First-principles data

crystal	space group	theory	result
strontium copper bismuth arsenide Sr2Cu4BiAs3	P-4m2	r2SCAN meta-GGA	L* (CIELAB colour) 66; a* -4; yellowness (b*) -7; CIELAB chroma C* 9
Cs6WP4	P63mc	r2SCAN+rVV10 shifted to the HSE06 gap	long-wavelength refractive index 2.45; optical permittivity ε_opt 5.99; index of refraction at 589 nm 2.93; long-wavelength birefringence 0.030; optical birefringence at 589 nm 0.331; optical absorption edge at 1 μm⁻¹ (direct transitions only) 1.62 eV